Calculated properties

Crystal  Symmetry  System  Functional  Result
W₃RhAl₄  Cmmm  -  PBEsol+DMFT  largest lasting moment of a d shell in the paramagnet 0.015 μB; largest instantaneous moment of a d shell 1.107 μB; mass enhancement of the quasiparticles 1.010
Fe₆BSiGe  P6̄  -  PBEsol+DMFT  largest lasting moment of a d shell in the paramagnet 1.617 μB; largest instantaneous moment of a d shell 2.191 μB
NiGa₂Se₄  I4̄2m  -  PBEsol+DMFT  largest lasting moment of a d shell in the paramagnet 0.561 μB; largest instantaneous moment of a d shell 1.079 μB; mass enhancement of the quasiparticles 1.708
TiRu2CN2  Cm  -  PBEsol+DMFT  largest lasting moment of a d shell in the paramagnet 0.090 μB; largest instantaneous moment of a d shell 1.542 μB; mass enhancement of the quasiparticles 1.139
HfRuIrAl  F4̄3m  -1% uniaxial deformation along [111]  PBEsol+DMFT  largest lasting moment of a d shell in the paramagnet 0.017 μB; largest instantaneous moment of a d shell 1.404 μB
MoGaOI4  C2  -  PBEsol+DMFT  largest lasting moment of a d shell in the paramagnet 0.929 μB; largest instantaneous moment of a d shell 1.877 μB; mass enhancement of the quasiparticles 2.314
NbMnRuIr  F4̄3m  -  PBEsol+DMFT  largest lasting moment of a d shell in the paramagnet 3.902 μB; largest instantaneous moment of a d shell 4.010 μB
Ni₂B  C2/m  -  PBEsol+DMFT  largest lasting moment of a d shell in the paramagnet 0.062 μB; largest instantaneous moment of a d shell 1.044 μB; mass enhancement of the quasiparticles 1.310
B2 NiMn  Pm3̄m  +1.6% uniaxial deformation along [110]  PBEsol+DMFT  largest lasting moment of a d shell in the paramagnet 3.648 μB; largest instantaneous moment of a d shell 3.778 μB
VSe₂  P6₃/mmc  at the lattice parameters of VS₂  PBEsol+DMFT  largest lasting moment of a d shell in the paramagnet 0.459 μB; largest instantaneous moment of a d shell 1.845 μB; mass enhancement of the quasiparticles 1.441
NbAuAl2  P4/mmm  -2% biaxial strain in the (100) plane  PBEsol+DMFT  largest lasting moment of a d shell in the paramagnet 0.112 μB; largest instantaneous moment of a d shell 1.729 μB; mass enhancement of the quasiparticles 1.099
NiSn  Pm3̄m  -  PBEsol+DMFT  largest lasting moment of a d shell in the paramagnet 0.041 μB; largest instantaneous moment of a d shell 0.928 μB; mass enhancement of the quasiparticles 1.192
V3GaO6  R3  on the lattice of ScV3O6  PBEsol+DMFT  largest lasting moment of a d shell in the paramagnet 1.947 μB; largest instantaneous moment of a d shell 2.153 μB
γ-MoC  P-6m2  -  PBEsol+DMFT  largest lasting moment of a d shell in the paramagnet 0.000 μB; largest instantaneous moment of a d shell 1.703 μB; mass enhancement of the quasiparticles 1.062
Ta₃W₂Co  P4/mmm  -  PBEsol+DMFT  largest lasting moment of a d shell in the paramagnet 0.419 μB; largest instantaneous moment of a d shell 1.524 μB; mass enhancement of the quasiparticles 1.233
W₂RuNi  P4/mmm  -  PBEsol+DMFT  largest lasting moment of a d shell in the paramagnet 0.045 μB; largest instantaneous moment of a d shell 1.511 μB; mass enhancement of the quasiparticles 1.106
Sc₄HfTiIr₆  C2/m  -  PBEsol+DMFT  largest lasting moment of a d shell in the paramagnet 0.086 μB; largest instantaneous moment of a d shell 1.545 μB; mass enhancement of the quasiparticles 1.032
MnSnS4  P2/m  +4.5% shear strain between [010] and [001]  PBEsol+DMFT  largest lasting moment of a d shell in the paramagnet 3.103 μB; largest instantaneous moment of a d shell 3.342 μB
V₂TaSi₂  P4/mbm  -  PBEsol+DMFT  largest lasting moment of a d shell in the paramagnet 0.209 μB; largest instantaneous moment of a d shell 1.819 μB; mass enhancement of the quasiparticles 1.198
Mg₃Ta₂NbPt₆  Cmmm  -  PBEsol+DMFT  largest lasting moment of a d shell in the paramagnet 0.094 μB; largest instantaneous moment of a d shell 1.723 μB; mass enhancement of the quasiparticles 1.022
TiSeTe  P3m1  at the lattice parameters of MnSeTe  PBEsol+DMFT  largest lasting moment of a d shell in the paramagnet 0.112 μB; largest instantaneous moment of a d shell 1.506 μB; mass enhancement of the quasiparticles 1.143
full-Heusler TaFe₂Al  Fm3̄m  biaxial ε_∥ = +1.6%, (110) plane  PBEsol+DMFT  largest lasting moment of a d shell in the paramagnet 0.049 μB; largest instantaneous moment of a d shell 1.633 μB
ordered W₀.₅Mo₀.₅Pt  Pmm2  -  PBEsol+DMFT  largest lasting moment of a d shell in the paramagnet 0.073 μB; largest instantaneous moment of a d shell 1.738 μB; mass enhancement of the quasiparticles 1.043
Ca₂Co₃Au  R3̄m  +2% equibiaxial strain in (101̄0), other strain components zero  PBEsol+DMFT  largest lasting moment of a d shell in the paramagnet 1.081 μB; largest instantaneous moment of a d shell 1.640 μB; mass enhancement of the quasiparticles 3.942